Simulation summary

Mn2O3 in C2/m was studied in r²SCAN+rVV10, where its theoretical density equals 4.98 g/cm³ and its E_coh per atom equals 5.02 eV atom⁻¹. In the lab, Mn2O3 (phase not stated) shows a density of 4.89 g/cm³ (298 K) and a cohesive energy of 4.71 eV per atom (heats of formation). tetragonal Sn2Cu2ZrMg in I-42d, #122 was studied in DFT (PBE), where its calculated E_gap equals 0.00 eV. orthorhombic AuCa in Pnma, #62 was studied in DFT (PBE), where its net magnetic moment μ equals 0.00 μ_B/atom. tetragonal AgBF5 in P4/n, #85 was studied in HSE06 hybrid DFT, where its calculated Eg (direct) equals 2.88 eV. hexagonal Ta4C3N in P6_3/mmc, #194 was studied in r2SCAN meta-GGA, where its volume per atom equals 11.1 Å^3/atom. NaLiAs2S4 in P1 was studied in r2SCAN meta-GGA, where its volume per atom equals 21.9 Å^3/atom. Sr2Fe2O5 in P4/mmm was studied in r²SCAN+U, where its highest magnetic moment on any atom equals 3.71 Bohr magnetons, its magnetisation μ0M equals 0.00 T and its E(lowest non-FM order) − E(FM) equals -316 meV per magnetic atom. In experiments on Sr2Fe2O5 (Pnma), the ordered moment is 4.5 μB (for Fe, 77 K). monoclinic LiNa3Ge2O6 in C2/m, #12 was studied in HSE06 hybrid DFT, where its calculated E_gap equals 5.47 eV. tetragonal SiO2 in P-4m2, #115 was studied in DFT (PBE), where its net magnetic moment μ equals 0.00 μ_B/atom. hexagonal LaF3 in P6_3/m, #176 was studied in r2SCAN meta-GGA, where its theoretical density equals 4.93 g/cm³ and its E_coh per atom equals 6.10 eV atom⁻¹. When LaF3 (P-3c1) is measured, the density is 5.936 g/cm³ and the cohesive energy is 6.13 eV per atom (heats of formation). cubic Fe3BiLi2O8 in P4_332, #212 (compare: mixture) was studied in DFT-LDA, where its volume in the local-density approximation equals 9.98 Å^3/atom, its E_f (LDA) equals -1.668 eV atom⁻¹ and its maximum local magnetic moment (LDA) equals 1.11 Bohr magnetons. Within r2SCAN meta-GGA, Nowotny–Juza ZnLiP is found to have a calculated Eg (direct) of 2.13 eV. Within DFT (PBE), Ta7Rh3B8 in P6/mmm is found to have a net magnetic moment μ of 0.00 μ_B/atom. Li2SiO3 in C2/c was studied in DFT (PBE), where its calculated E_gap equals 5.01 eV. TlSe-type TlS was studied in G0W0 with spin-orbit coupling, where its calculated E_gap equals 1.32 eV. When TlS (I4/mcm) is measured, the band gap is 0.9 eV. orthorhombic Fe4YSi2 in Pnnm, #58 was studied in DFT (PBE), where its theoretical density equals 6.40 g/cm³, its formation energy ΔEcp relative to the most competing phases equals 1 meV per atom, its E_coh per atom equals 5.19 eV atom⁻¹ and its DOS(EF) equals 0.74 per eV per atom. Within r²SCAN+U, tetragonal CoAsO4 in I-4, #82 is found to have a highest magnetic moment on any atom of 2.89 Bohr magnetons, a magnetisation μ0M of 0.00 T and an E(lowest non-FM order) − E(FM) of -10 meV per magnetic atom. LuScPtZn in P4/nmm was studied in r2SCAN meta-GGA, where its αV KT (r2SCAN, 300 K) equals 4.28 MPa/K. Within r²SCAN+rVV10, Cs3PtI in P-6m2 is found to have a formation energy per atom of -0.70 eV atom⁻¹. YRhGe2 in Immm was studied in r2SCAN meta-GGA, where its formation energy per atom equals -0.90 eV atom⁻¹. Ba2VSeS4 in P-1 was studied in r²SCAN+rVV10, where its theoretical density equals 4.08 g/cm³, its formation energy ΔEcp relative to the most competing phases equals 39 meV per atom and its E_coh per atom equals 4.71 eV atom⁻¹. tetragonal Nb2Ta3S2 in I4/mmm, #139 was studied in r²SCAN+rVV10, where its volume per atom equals 17.1 Å^3/atom. La2TeCl2 in R-3m was studied in r²SCAN+rVV10, where its formation energy per atom equals -2.19 eV atom⁻¹. Within HSE06 hybrid DFT, triclinic NiAc6I10 in P-1, #2 is found to have a calculated E_gap of 0.41 eV.